Mg2PtSi (P63/mmc), (0001) surface
functional: RPBE
RPBE adsorption energy of N: -0.45 eV

Y4Sb3Se (Cmmm)
functional: RPBE
remark: +0.56 eV on another face
RPBE adsorption energy of N: 0.29 eV

AlTa4C3 (P63/mmc), (10-10) facet
functional: RPBE
RPBE adsorption energy of N: -1.41 eV

GaAlBi2 (I-42d)
functional: RPBE
remark: relaxed again to a volume 9% larger than its try's
RPBE adsorption energy of N: 0.73 eV

MgCoGe2 (Cmcm), (010) surface
functional: RPBE
RPBE adsorption energy of N: 0.09 eV

IrYbSb (Pnma), (210) facet
functional: RPBE
RPBE adsorption energy of N: 0.04 eV

B2 ZnZr
functional: RPBE
remark: −1.88 eV on another face
RPBE adsorption energy of N: -3.27 eV

Al7Pt4Ca3 (C2/m), (001) facet
functional: RPBE
RPBE adsorption energy of N: -1.19 eV

VFe (Pm-3m), (110) surface
functional: RPBE
RPBE adsorption energy of N: -1.86 eV

FeAlSi (I4mm), (110) surface
functional: RPBE
RPBE adsorption energy of N: 0.14 eV

Sn8CoLa4 (Pmm2), (001) facet
functional: RPBE
RPBE adsorption energy of N: -0.21 eV

Al3Hf2C4 (P63/mmc), (0001) facet
functional: RPBE
RPBE adsorption energy of N: -0.62 eV

FeNiAs4 (P2/m), (110) surface
functional: RPBE
RPBE adsorption energy of N: 1.36 eV

ZnGa (Cmcm), (041) surface
functional: RPBE
remark: relaxed again to a volume 11% larger than its try's
RPBE adsorption energy of N: 0.80 eV

Ba3NaO (Amm2), (011) facet
functional: RPBE
RPBE adsorption energy of N: -0.68 eV

AgZn2Al (R-3m), (10-14) surface
functional: RPBE
remark: relaxed again to a volume 8% larger than its try's
RPBE adsorption energy of N: -0.39 eV